Simulation summary

When Y4Ni2Ru2Ga in Cm is calculated with DFT-PBEsol, the volume per atom is 19.4 Å^3/atom.
When SnGa₂Al₃La₃O₁₄ in #150 is calculated with DFT (r2SCAN), the volume per atom is 12.9 Å^3/atom.
We ran DFT (r2SCAN) on AgPd₂Ca₂ in #71 and found that its volume per atom is 21.8 Å^3/atom.
We ran hybrid DFT (HSE06) on In₄Zn₃MgAs₄Se₄ in #160 and found that its volume per atom is 26.4 Å^3/atom.
When Sn₂MoReW₂ in #63 is calculated with DFT (r2SCAN), the volume per atom is 18.4 Å^3/atom.
When Ag₂CuTi₃S₈ in #166 is calculated with DFT-PBEsol, the volume per atom is 18.6 Å^3/atom.
We ran DFT-PBEsol on SnPd₆As in #12 and found that its volume per atom is 15.3 Å^3/atom.
We ran DFT-PBEsol on TiV2NiSi2 in R-3m and found that its volume per atom is 15.2 Å^3/atom.
When PtPd₂B₂ in #5 is calculated with DFT-PBEsol, the volume per atom is 11.9 Å^3/atom.
We ran DFT-PBEsol on CdSnPAs in I212121 and found that its volume per atom is 26.4 Å^3/atom.
We ran DFT-PBEsol on GaAlZn₄Hf₁₀ in #65 (remark: doubtful: it relaxed to a cell whose proportions differ from the given one's by over 8%) and found that its volume per atom is 18.4 Å^3/atom.
We ran DFT (r2SCAN) on Hf2TaNbGe2 in Immm and found that its volume per atom is 18.2 Å^3/atom.
We ran hybrid DFT (HSE06) on BiInRbCsI₆ in #216 and found that its volume per atom is 50.1 Å^3/atom.
We ran EAM (force field) on Pt₄Mo in #139 and found that its volume per atom is 15.2 Å^3/atom.
We ran DFT-PBEsol on Cu₂SrO₃ in #10 (remark: doubtful: it relaxed to a cell whose proportions differ from the given one's by over 8%) and found that its volume per atom is 13.1 Å^3/atom.
We ran rVV10 on ordered Sn₀.₂₅Ge₀.₇₅Te in #38 (remark: doubtful: it relaxed to a cell whose proportions differ from the given one's by over 8%) and found that its volume per atom is 30.6 Å^3/atom.
When In₂PdSr₂ in #12 is calculated with DFT-PBEsol, the volume per atom is 28.7 Å^3/atom.
When Zn₂Cd₃MgS₆ in #8 is calculated with DFT (r2SCAN), the volume per atom is 22.9 Å^3/atom.
When AlCu₄Y₅ in #123 is calculated with DFT-PBEsol, the volume per atom is 20.6 Å^3/atom.
When ordered LaP₀.₂₅Sb₀.₇₅ in #65 is calculated with SevenNet-l3i5 (machine-learned potential), the volume per atom is 33.2 Å^3/atom.
We ran DFT-PBEsol on Pb₂Rb₂KCl₈ in #2 and found that its volume per atom is 40.8 Å^3/atom.
We ran DFT (r2SCAN) on Fe3Pt2Ni in P4/mmm and found that its volume per atom is 13.1 Å^3/atom.
We ran MACE-MPA-0 (machine-learned potential) on Ru₅Cr in #38 and found that its volume per atom is 13.6 Å^3/atom.
We ran DFT-PBEsol on HfY₄C₄N in #87 and found that its volume per atom is 14.7 Å^3/atom.
When LaHCl₂ in #160 is calculated with r2SCAN+D3(BJ)-ATM+SOC, the volume per atom is 22.9 Å^3/atom.
When CdCu₂Nd₂ in #65 is calculated with DFT-PBEsol, the volume per atom is 22.0 Å^3/atom.
We ran DFT (r2SCAN) on NbZr₃N₃ in #63 and found that its volume per atom is 13.3 Å^3/atom.
We ran DFT (r2SCAN) on Al₃Rh in #63 and found that its volume per atom is 15.2 Å^3/atom.
We ran PET-OMat-S (machine-learned potential) on Mo₄BSi in #124 and found that its volume per atom is 13.4 Å^3/atom.
We ran MACE-MPA-0+D3(BJ) (machine-learned potential) on GdNbO4 in P2/c and found that its volume per atom is 12.7 Å^3/atom.
We ran DFT-PBEsol on ordered Al₀.₂₅In₀.₇₅N in #38 and found that its volume per atom is 14.7 Å^3/atom.
We ran MACE-MPA-0+D3(BJ) (machine-learned potential) on Bi2S2Te in Cm and found that its volume per atom is 28.3 Å^3/atom.